Computed values

amorphous InGaZnO_x (In/Ga/Zn molar ratio 10/1/1), In atom (bonded to 5 O and 1 H; to 6 O without the defect; 2.20 Å from the defect) at an O vacancy holding one H (charge +1; as H on metal; the missing O was bonded to 1 In, 1 Ga and 1 Zn; nearest metals Ga at 1.8 Å, Zn at 2.0 Å, In at 2.2 Å, In at 3.3 Å and In at 3.7 Å); DFT-r2SCAN (remark: not checked against measurements; a learned potential made the glass; the structure isn't a minimum in HSE06; without the cell's charged background, about 0.2 eV higher per unit of positive charge; with the core hole its sign may differ); initial-state chemical shift of the In 1s binding energy from its mean in the defect-free film -0.47 eV; initial-state indium 1s core-electron binding energy minus that of the same atom without the defect 0.47 eV